Computed values

r2SCAN+rVV10 predicts that the reaction B-O + HBr → B-Br + H-O of one molecule with one B-O bond in BPSG with an atomic ratio B:P:Si = 3:2:14 (modeled as Si28B6P4O75) (reactant complex at one typical site, bond length 1.35 Å, attacked B bound to 3 O, leaving O bound to 1 B and 1 Si with a bond angle of 142°) (remark: the glass is a bond-switching model) has a Bader atomic charge Q of the attacked boron centre of 2.44 e, a net atomic charge of the leaving O from Bader analysis of -1.62 e, a Bader charge on the Br atom of the molecule of -0.20 e and a q_Bader(transferred H) of 0.21 e.